DFT results

| formula | method | remark | thermodynamic threshold energy at 0 K [eV] |
|---|---|---|---|
| gas-phase dissociative ionization e⁻ + AlMe(CF3) → AlMe + CF3⁺ + 2 e⁻ | B2GP-PLYP-D3(BJ)//ωB97X-D3(BJ) | not checked against measurements | 10.92 |
| OsS⁻ formation by electron attachment to gas-phase OsS2 with loss of a neutral sulfur atom | PBE0-D3(BJ)//ωB97X-D3(BJ) | not checked against measurements | 2.68 |